Relaxed structures from a DFT study of C on Si's site in Si3N4 (P63/m)

They can include metastable forms and reference structures, such as a clean host or a free molecule. Learned potentials proposed many of the starting structures, and made any amorphous part.

A periodic cell (CN96Si71, charge -2), relaxed in HSE06:
168
Lattice="0 -13.173 0 11.4082 -6.5865 0 -3.8027 6.5865 11.6245" pbc="T T T"
N 3.663 -2.165 0.595
N 1.141 -2.136 0.606
N 8.605 -15.319 0.729
Si 5.265 -14.676 0.697
Si 10.019 -14.31 0.74
N 5.229 -12.951 0.727
N 8.986 -11.19 0.727
Si 7.392 -10.496 0.734
N -0.011 -8.765 0.735
N 7.619 -8.776 0.735
N 4.825 -8.735 0.723
Si 1.586 -8.098 0.729
Si 9.218 -8.099 0.719
Si 6.238 -7.735 0.73
N 1.395 -6.373 0.722
N 9.009 -6.37 0.728
N 5.164 -4.595 0.724
Si 3.563 -3.889 0.693
N 1.379 -11.161 0.783
Si -0.198 -10.49 0.751
N 6.154 -15.164 2.141
N 0.035 -4.321 2.143
Si 0.342 -2.576 2.116
N 10.379 -17.561 2.198
Si 7.768 -15.821 2.161
N 10.005 -13.338 2.185
Si 5.143 -12.011 2.182
Si 2.226 -11.669 2.242
Si 9.853 -11.598 2.181
N 6.585 -10.993 2.186
N 3.812 -10.92 2.19
Si 4.019 -9.231 2.18
N 2.434 -8.516 2.181
N 10.098 -8.522 2.151
N 6.207 -6.779 2.179
Si 1.381 -5.406 2.168
Si 8.983 -5.412 2.179
Si 6.001 -5.052 2.177
N 2.795 -4.406 2.168
N 7.594 -4.374 2.174
N 2.489 -13.265 2.338
N 8.589 -15.31 3.609
Si 5.373 -14.684 3.618
Si 10.008 -14.297 3.641
N 5.259 -12.956 3.642
N 9.002 -11.183 3.645
Si -0.21 -10.469 3.649
Si 7.405 -10.496 3.632
N 7.633 -8.775 3.619
N -0.021 -8.749 3.63
N 4.835 -8.735 3.636
Si 1.582 -8.093 3.629
Si 9.236 -8.101 3.607
Si 6.249 -7.733 3.631
N 1.397 -6.363 3.623
N 9.016 -6.375 3.624
N 5.166 -4.624 3.634
Si 3.585 -3.889 3.627
N 1.056 -2.165 3.637
Si 2.444 -1.087 3.61
N 1.379 -11.104 3.682
N 3.803 -2.191 3.655
Si 5.197 -12.011 5.086
Si 2.213 -11.659 5.089
N 3.813 -10.973 5.09
N 6.606 -10.99 5.097
Si 4.018 -9.257 5.078
N 2.439 -8.533 5.078
N -1.422 -6.791 5.113
N 6.217 -6.791 5.09
Si 1.378 -5.429 5.084
Si 8.984 -5.428 5.079
Si -1.587 -5.067 5.114
Si 6.011 -5.066 5.081
N 0.002 -4.389 5.087
N 2.782 -4.415 5.081
N 7.601 -4.386 5.067
Si 0.233 -2.673 5.064
Si 7.806 -2.664 5.067
N -1.357 -1.963 5.074
N 6.217 -1.975 5.074
N 2.386 -0.204 5.143
N -1.028 2.184 5.092
N 8.614 -15.357 6.516
N 5.226 -12.965 6.54
Si -0.203 -10.501 6.542
N 0.003 -8.789 6.518
N 4.836 -8.769 6.534
N 7.621 -8.791 6.538
Si 1.591 -8.11 6.533
Si 9.211 -8.111 6.528
Si 6.239 -7.751 6.537
N 1.41 -6.383 6.535
N 9.011 -6.388 6.525
N 5.165 -4.634 6.535
Si 3.582 -3.915 6.536
N 1.014 -2.198 6.547
N 3.791 -2.202 6.545
Si 5.376 -1.521 6.523
N 1.386 -11.196 6.555
N 8.994 -11.227 6.583
Si 7.419 -10.511 6.558
Si -1.385 -7.745 6.592
Si 2.408 -1.162 6.552
Si 5.199 -12.022 7.996
N 3.817 -10.983 7.994
N 6.606 -11.006 8.012
Si 4.023 -9.265 7.987
N 2.454 -8.547 7.975
N 6.198 -6.809 7.995
Si 1.373 -5.444 7.998
Si 6.005 -5.083 7.986
N -0.011 -4.416 8.011
N 2.776 -4.413 7.99
N 7.591 -4.409 7.957
Si 0.204 -2.703 7.995
Si 7.785 -2.684 7.951
N -1.372 -1.974 7.989
N 6.198 -1.985 7.971
N 2.396 -0.217 8.008
Si -2.429 1.147 7.98
Si 2.224 1.507 7.993
N -1.014 2.144 7.983
N -1.406 -6.864 8.066
Si -1.59 -5.158 8.057
N 0.054 -8.839 9.359
N 4.816 -8.763 9.449
Si 1.595 -8.117 9.428
N 1.435 -6.387 9.447
N 5.167 -4.629 9.438
Si 3.584 -3.914 9.445
N 1.013 -2.184 9.449
Si -2.21 -1.53 9.442
Si 5.395 -1.526 9.441
N -2.415 0.191 9.429
N 1.39 1.938 9.444
Si -0.191 2.646 9.432
N -2.85 4.372 9.381
Si 7.428 -10.53 9.475
N 7.611 -8.803 9.451
Si 6.229 -7.759 9.451
N -2.414 -4.675 9.515
N 3.799 -2.197 9.452
Si 2.415 -1.16 9.456
N 5.219 0.205 9.451
Si -1.388 -7.903 9.656
Si 5.186 -12.007 10.903
N 3.803 -10.965 10.904
N 6.589 -10.992 10.921
Si 3.989 -9.24 10.904
N 2.403 -8.552 10.901
N 6.187 -6.796 10.897
Si 1.374 -5.435 10.903
Si 6.007 -5.069 10.894
N -0.001 -4.393 10.914
N 2.783 -4.404 10.901
N 7.594 -4.41 10.877
Si 0.205 -2.684 10.906
Si 7.833 -2.689 10.863
N -1.373 -1.956 10.9
N 6.231 -1.98 10.89
N 2.404 -0.201 10.905
Si -2.433 1.145 10.883
Si 2.213 1.526 10.904
N -1.013 2.126 10.87
N -1.352 -6.831 10.994
Si -1.58 -5.138 11.01
C -1.387 4.962 11.58

A periodic cell (CN96Si71, charge -4), relaxed in HSE06:
168
Lattice="0 -13.173 0 11.4082 -6.5865 0 -3.8027 6.5865 11.6245" pbc="T T T"
C 2.398 -2.414 0.222
Si 3.444 -3.907 0.648
N 8.605 -15.333 0.726
Si 5.278 -14.659 0.737
Si 10.013 -14.325 0.719
N 5.268 -12.931 0.736
N 1.394 -11.184 0.708
N 8.967 -11.19 0.721
Si -0.179 -10.515 0.715
Si 7.358 -10.509 0.71
N -0.019 -8.784 0.715
N 7.593 -8.783 0.741
N 4.804 -8.661 0.732
Si 1.567 -8.095 0.723
Si 9.183 -8.106 0.739
Si 6.239 -7.712 0.732
N 1.334 -6.385 0.729
N 9.005 -6.374 0.722
N 5.147 -4.643 0.705
N 1.002 -2.094 0.751
N 3.767 -2.233 0.859
Si 5.986 -5.041 2.146
N 10.39 -17.581 2.169
Si 7.776 -15.827 2.17
N 6.192 -15.14 2.171
N 9.973 -13.364 2.16
Si 5.141 -12.008 2.176
Si 2.233 -11.688 2.174
Si 9.811 -11.631 2.178
N 6.571 -10.974 2.186
N 3.812 -10.912 2.171
Si 4.008 -9.222 2.169
N 2.419 -8.519 2.174
N 10.037 -8.548 2.181
N 6.226 -6.769 2.188
Si 1.354 -5.43 2.184
Si 8.978 -5.412 2.169
N 2.782 -4.483 2.195
N -0.012 -4.372 2.202
N 7.594 -4.376 2.169
Si 0.252 -2.635 2.187
N 2.52 -13.269 2.343
N 8.603 -15.343 3.62
Si 5.372 -14.689 3.63
Si 10.003 -14.313 3.615
N 5.262 -12.955 3.643
N 8.975 -11.188 3.633
N 1.383 -11.117 3.637
Si -0.204 -10.483 3.62
Si 7.391 -10.486 3.626
N -0.026 -8.765 3.607
N 7.61 -8.765 3.642
N 4.817 -8.722 3.631
Si 1.571 -8.105 3.63
Si 9.207 -8.096 3.628
Si 6.231 -7.72 3.631
N 1.374 -6.385 3.64
N 9.01 -6.369 3.621
N 5.176 -4.609 3.623
Si 3.581 -3.902 3.608
Si 2.441 -1.103 3.597
N 1.034 -2.173 3.657
N 3.801 -2.202 3.694
Si 2.213 -11.666 5.05
N -1.434 -6.791 5.044
Si 5.195 -12.01 5.08
N 3.812 -10.972 5.076
N 6.585 -10.967 5.089
Si 4.008 -9.255 5.074
N 2.427 -8.545 5.077
N 6.194 -6.773 5.085
Si 1.379 -5.431 5.086
Si 8.985 -5.419 5.072
Si -1.597 -5.07 5.099
Si 6.011 -5.046 5.071
N -0.001 -4.388 5.097
N 2.789 -4.418 5.082
N 7.606 -4.382 5.073
Si 0.224 -2.671 5.088
Si 7.82 -2.662 5.095
N 6.233 -1.967 5.088
N -1.366 -1.95 5.084
N 2.391 -0.208 5.128
N -1.017 2.174 5.07
N 8.637 -15.358 6.536
N 5.238 -12.964 6.535
N 1.396 -11.2 6.523
N 8.994 -11.136 6.528
Si -0.194 -10.496 6.52
Si 7.413 -10.48 6.536
N 0.002 -8.788 6.505
N 7.594 -8.756 6.541
N 4.813 -8.742 6.532
Si 1.58 -8.107 6.536
Si 9.194 -8.099 6.532
Si 6.215 -7.719 6.537
N 1.44 -6.381 6.528
N 8.99 -6.374 6.516
N 5.185 -4.601 6.533
Si 3.588 -3.909 6.535
Si 5.405 -1.522 6.542
Si 2.429 -1.158 6.54
Si -1.377 -7.702 6.562
N 1.02 -2.173 6.551
N 3.814 -2.197 6.556
N -1.373 -6.747 7.873
Si 5.211 -12.016 7.985
N 3.839 -10.973 7.966
N 6.597 -10.987 7.984
Si 4.005 -9.253 7.986
N 2.418 -8.576 7.983
N 6.174 -6.768 7.987
Si 1.365 -5.443 7.993
Si -1.579 -5.129 8.001
Si 6.025 -5.032 7.993
N 0.011 -4.372 8.012
N 2.781 -4.404 7.983
N 7.616 -4.353 7.991
Si 0.21 -2.672 8.002
Si 7.866 -2.614 8.033
N 6.243 -1.957 8.001
N -1.375 -1.946 7.983
N 2.442 -0.207 7.984
Si -2.437 1.162 7.972
Si 2.256 1.511 7.956
N -0.99 2.115 7.954
Si 7.413 -10.5 9.441
N 7.574 -8.776 9.437
N 4.796 -8.742 9.444
Si 1.566 -8.123 9.449
Si 6.206 -7.727 9.439
N 1.499 -6.393 9.416
N -2.419 -4.551 9.429
N 5.179 -4.602 9.446
N 3.803 -2.201 9.444
N 1.01 -2.099 9.437
Si -2.241 -1.524 9.426
Si 5.393 -1.525 9.45
Si 2.443 -1.138 9.442
N -2.503 0.181 9.393
N 5.221 0.209 9.443
N 1.457 1.931 9.403
Si -0.15 2.543 9.415
N 0.046 -8.919 9.488
Si 3.567 -3.924 9.455
N -2.812 4.435 9.517
Si -1.301 -8.089 10.211
N -0.966 -6.563 10.691
N -0.857 1.795 10.779
Si 5.182 -12.003 10.894
N 3.807 -10.961 10.895
N 6.587 -10.996 10.89
Si 3.973 -9.235 10.905
N 2.399 -8.543 10.92
N 6.169 -6.786 10.892
Si 1.246 -5.465 10.882
Si -1.53 -5.06 10.866
Si 6.02 -5.055 10.902
N 2.742 -4.413 10.889
N 7.621 -4.403 10.911
N 0.019 -4.257 10.91
Si 0.213 -2.587 10.899
N 6.189 -1.991 10.915
N -1.388 -1.903 10.887
N 2.447 -0.198 10.895
Si -2.415 1.109 10.863
Si 2.21 1.523 10.906
Si 7.788 -2.669 10.95
